Computed values

r²SCAN predicts that a (110) film of Ru2CoCuAl4 (about 8 Å thick, with Ir for the outermost Al) has a calculated bandgap of 0.00 eV.
HSE gives the (001) surface of OTi2Zn (Cmcm) (8.2 Å film) a calculated bandgap of 0.00 eV.
HSE gives the (11-20) surface of Au5CuSn6 (P-31m) (11.2 Å film) a calculated bandgap of 0.00 eV.
HSE predicts that Sc6O4N (C2) has a calculated bandgap of 0.00 eV.
HSE gives the (11-20) surface of AsLaSSr (R3m) (4.3 Å film) a calculated bandgap of 2.20 eV.
HSE predicts that Ag2ZnIn2S5 (Cm) has a calculated bandgap of 1.28 eV.
HSE gives PbSn2Te3 (Immm) a calculated bandgap of 0.49 eV.
BEEF-vdW gives ordered LaFeSi0.75Ge1.25 (Cm) a calculated bandgap of 0.00 eV.
r²SCAN gives the (10-10) surface of Ag3LaSb2 (P-3m1) (16.0 Å film) a calculated bandgap of 0.00 eV.
HSE gives the (10-10) surface of AgAl3Ge2La3 (P-62m) (12.6 Å film) a calculated bandgap of 0.00 eV.
GGA-PBEsol gives the (010) surface of Ba4Br5Sb (C2/m) (9.8 Å film) a calculated bandgap of 1.15 eV.
SOGGA predicts that the (110) surface of Ru2VZn (Fm-3m) (8.4 Å film) has a calculated bandgap of 0.00 eV.